Calculated properties

crystal & functional & remark & thermochemical threshold energy at 0 K [eV] \\
\hline
gas-phase DEA pathway of Ni(CO)$_{2}$ with Ni(CO)⁻ as the ionic fragment and CO as the neutral fragment & ωB97M-V//ωB97X-D3(BJ) & not checked against measurements & 1.32 \\
gas-phase EI fragmentation pathway CF$_{2}$ClBr + e⁻ → CFClBr + F⁺ + 2e⁻ & r2SCAN-D4//ωB97X-D3(BJ) & - & 22.25 \\